Simulation summary

## monoclinic ordered Rb<sub>3</sub>Ta<sub>0.5</sub>Nb<sub>0.5</sub>Se<sub>3</sub>Te [No. 8]
DFT (PBEsol) results
electron effective mass m*: 1.05 m_e

## monoclinic O<sub>6</sub>Sb<sub>2</sub>Zn<sub>3</sub> [No. 14]
hybrid DFT (HSE06) results
electron effective mass m*: 2.10 m_e

## Cs2KRbTe2Se4 [Cm]
optPBE-vdW results
electron effective mass m*: 0.62 m_e

## orthorhombic cesium thallium arsenide Cs<sub>2</sub>TlAs [No. 38]
HLE16 results
electron effective mass m*: 0.98 m_e

## tetragonal Cl<sub>4</sub>I<sub>2</sub>Rb<sub>2</sub>Te [No. 87]
AM05 results
electron effective mass m*: 0.66 m_e

## Bi2Sb4S4Te5 [Cm], sheet, 1 layer
PBEsol+D3 results
electron effective mass m*: 0.13 m_e

## monoclinic ordered Sn<sub>0.125</sub>Ge<sub>0.875</sub>Se [No. 8]
TASK results
electron effective mass m*: 0.26 m_e

## monoclinic ordered InAl<sub>0.5</sub>Ga<sub>0.5</sub>O<sub>3</sub> [No. 8]
r2SCAN+D3(BJ) results
electron effective mass m*: 0.28 m_e

## AgCdHgBSe4 [I-4]
TASK results
electron effective mass m*: 0.10 m_e

## monoclinic ordered Hf<sub>0.5</sub>Zr<sub>0.5</sub>SSe [No. 12]
HSE03 results
electron effective mass m*: 0.59 m_e

## monoclinic potassium gold bromide KAuBr<sub>3</sub> [No. 12]
HISS results
electron effective mass m*: 0.37 m_e

## Ba2SnTe3 [C2/c]
WC results
electron effective mass m*: 0.29 m_e

## BeCdSnSiP4 [No. 82]
DFT (LDA) results
electron effective mass m*: 0.30 m_e

## monoclinic potassium gold copper arsenide K<sub>4</sub>AuCuAs<sub>2</sub> [No. 12]
MS1 results
electron effective mass m*: 0.38 m_e

## BiSe2Cl4 [P-1]
r2SCAN+D3(BJ) results
remark: doubtful
electron effective mass m*: 3.23 m_e

## monoclinic AsClMgO<sub>4</sub>Pb [No. 15]
mBJ results
remark: doubtful
electron effective mass m*: 2.48 m_e